Compound	Symmetry	System	Functional	Seebeck coefficient (1e+18 cm⁻³ doping, 900 K) [μV K⁻¹]	Seebeck coefficient (1e+19 cm⁻³ doping, 900 K) [μV K⁻¹]	Seebeck coefficient (1e+20 cm⁻³ doping, 900 K) [μV K⁻¹]	Seebeck coefficient (1e+21 cm⁻³ doping, 900 K) [μV K⁻¹]
Zr3Pd4Bi2Sb2	I-42m	holes	HSE06+SOC	114	490	327	145